{"formula": "gaseous OsO", "case": "name: osmium monoxide", "xc": "ωB97M-V//ωB97X-D3(BJ)", "remark": "a ground state's spin is unsure; spin-contaminated; lacks the spin-orbit correction", "Os 6s share of the orbital emptied by vertical ionization [%]": 66, "Os 5d share of the orbital emptied by vertical ionization [%]": 26, "O 2p share of the orbital emptied by vertical ionization [%]": 5, "root-mean-square radius of the orbital emptied by vertical ionization [Å]": 1.6}